Simulation summary

Within optB88-vdW, rhenium incorporated on the titanium sublattice in NiAs-type TiSe (space group P63/mmc) (1 of 18 replaced) is found to have a D(E) averaged from about 0.4 eV below to about 0.4 eV above E_F of 0.770 states/eV per atom.

A neutral In vacancy (site 3 of 5) in In5GaP2Sb4 (space group Cm) (24-atom cell) was studied in DFT (PBEsol) (remark: doubtful: it relaxed to a cell whose proportions differ from the given one's by over 8%), where its D(E) averaged from about 0.4 eV below to about 0.4 eV above E_F equals 0.332 states/eV per atom.